DFT results

bare Ge(100), with buckled dimers (p(2×2)), S atom (bonded to 2 H, and to Ge of the surface) of intact adsorbed H2S, coverage 0.78 per nm² by PBEsol ΔSCF on r2SCAN+rVV10 geometries (remark: its lab check passed, but had no case like this; less sure, as electrons probably drifted into a level that the hole pulls down) → S 2p3/2 binding energy (referenced to the vacuum level of the adsorbate-free surface, calibrated to one measured line) 169.05 eV
pristine (1$\bar{1}$02) facet of α-phase Al$_2$O$_3$, S atom (bonded to H and C, and to Al of the surface; donating an H bond to O) of intact adsorbed EtSH, surface coverage 0.82 nm⁻² by HSE06 ΔSCF on r2SCAN+rVV10 geometries (remark: its lab check passed, but had no case like this; at best metastable, as a reacted form is lower) → S 2p3/2 binding energy (referenced to the vacuum level of the adsorbate-free surface, calibrated to one measured line) 168.86 eV
distorted cubic TaN(100) without adsorbates, S atom (in OS; bonded to O, and to Ta of the surface) of reacted SOCl2 (split into OS (on Ta) and 2 × Cl (on Ta)), surface coverage 0.65 nm⁻² by r2SCAN ΔSCF on r2SCAN+rVV10 geometries (remark: its lab check passed, but had no case like this; the thin slab distorts; the surface is metastable, as it has a lower form; the slab is probably too thin, so it may be 0.4 eV off; other products may be lower) → binding energy of the S 2p3/2 photoemission line (zero at the Fermi level, calibrated using one measured line) 162.13 eV